PbLaAgSeTe2 in Cmcm / HISS+SOC (remark: doubtful) / conduction-band effective mass 0.32 m₀